Calculated properties

La<sub>3</sub>Cu<sub>4</sub>P<sub>4</sub> (Immm), neutral Cu vacancy (4-fold site), calculated in a cell of 33 atoms by PBEsol → density of states within about 0.4 eV of the Fermi level 0.392 states/eV per atom
Ti<sub>6</sub>NbMoC<sub>4</sub> (R3m), Pb substitutional on Ti (site 1 of 2), 1-in-12 replacement by HSE06 → substitution energy 3.73 eV